Calculated properties

Task: estimate the r²SCAN result for the (411) surface of Sc4Te3 (I-43d).
Answer: E_surf 0.79 J m-2

Q: What does r2SCAN with independent particles and HSE06's gap, where absorption reaches 1 per μm give for CaSi2O5 (Pbam)?
A: The absorption onset (α = 1 μm⁻¹) is 7.53 eV.

Q: What does r²SCAN give for Sr2Ag12Al5 (R-3m)?
A: The magnetic moment per atom is 0.00 μ_B/atom.

Task: estimate the r2SCAN+rVV10 result for Hf2NbIn (Cmcm).
Answer: V/N 20.4 Å3/atom

Q: What does HSE give for ordered Mg0.125Cd0.875O (P3m1)?
A: The phonon thermal conductivity along a at 300 K from the BTE with HSE06 force constants is 9.34 W m⁻¹ K⁻¹, the bb component of the lattice thermal conductivity tensor at 300 K (BTE with HSE06 force constants) is 9.34 W m⁻¹ K⁻¹, the lattice thermal conductivity along the c axis at 300 K (BTE, HSE06) is 11.71 W m⁻¹ K⁻¹, the HSE06 BTE mean free path Λ_50 at 50% thermal conductivity accumulation at 300 K is 74.4 nm, the directionally averaged lattice thermal conductivity κ_L of the isotopically pure crystal at 300 K from the HSE06 phonon BTE is 10.53 W m⁻¹ K⁻¹ and the relative contribution of four-phonon processes to the scattering of heat-carrying modes at 300 K, from the Boltzmann transport equation with HSE06 is 12.0 %.

Task: estimate the r2SCAN+U result for NiGeO3 (R-3) (remark: without scattering by spins).
Answer: BTE-calculated LTC along the a axis at 300 K using r2SCAN+U 18.79 W m⁻¹ K⁻¹, lattice thermal conductivity along the b axis at 300 K (BTE, r2SCAN+U) 18.79 W m⁻¹ K⁻¹, phonon thermal conductivity in the c direction at 300 K from the BTE with r2SCAN+U force constants 16.64 W m⁻¹ K⁻¹, phonon thermal conductivity κ_ph in the direction where it is highest, from the Boltzmann equation with r2SCAN+U at 300 K 18.79 W m⁻¹ K⁻¹ and directionally averaged isotopically pure lattice thermal conductivity κ_lat at 300 K from the Boltzmann transport equation with r²SCAN+U 18.51 W m⁻¹ K⁻¹

Q: What does r²SCAN give for SrGaGe (P63/mmc)?
A: The 300 K resistivity of 8-nm-wide square nanowires from r2SCAN, corrected for spin-orbit interaction where applicable is 90.2 micro-ohm cm, the electron Drude lifetime τ_D at T = 300 K from r2SCAN, with spin–orbit correction if any is 5.7 fs, the r2SCAN Ziman electron-phonon resistivity at 77 K, SOC-corrected where applicable is 21.49 micro-ohm cm, the unscreened plasma frequency ω_p from the r²SCAN functional is 2.86 eV, the (1/ρ)(dρ/dT) of the phonon-limited resistivity at 300 K in r2SCAN with any SOC correction is 0.346 % per K and the resistivity along the most resistive direction divided by that along the least resistive (r²SCAN, any spin-orbit correction included) is 1.86.

Task: estimate the r²SCAN result for Cu2ScSe3 (C2/m).
Answer: ΔH_f -0.89 eV atom⁻¹

Q: What does strained cells' stresses (r2SCAN+rVV10) give for MgIn2GeN4 (Pmn21) (temperature: 300, bands: hse06, carriers: holes, doping: 19)?
A: The AMSET input longitudinal modulus is 246 GPa.

Q: What does HSE give for In4Sb2S9 (P21/m)?
A: The calculated E_g^dir is 1.63 eV and the bandgap calculated with spin–orbit coupling (SOC) is 1.50 eV.

Q: What does r²SCAN give for NaMg2F5 (Cmcm)?
A: The ρ is 2.90 g/cm^3, the decomposition energy ΔE_d (compound minus competing phases) is 48 meV atom⁻¹ and the cohesion energy is 4.70 eV atom⁻¹.

Task: estimate the HSE06 with spin-orbit coupling where it matters, at 300 K result for ScNbNi2Sn2 (R3m).
Answer: m*_DOS,e (HSE06) 1.99 m_e

Task: estimate the HSE result for ordered Mg0.75Hg0.25Te (P-43m).
Answer: κ_L along the highest-κ_L direction (BTE, HSE06, 300 K) 3.01 W m⁻¹ K⁻¹ and HSE06 gain in phonon thermal conductivity at 300 K on removing isotope scattering 2.05 %

Task: estimate the r²SCAN result for Pr3NiGa (Pmc21).
Answer: ΔH_f -0.33 eV atom⁻¹

Q: What does r2SCAN+rVV10 give for Sn5SbTe4 (I4/mmm)?
A: The V/N is 30.9 Å3/atom.

Q: What does linear response in r2SCAN give for HfGa2-type TiAl2?
A: The dimensionless e-ph coupling constant is 0.17.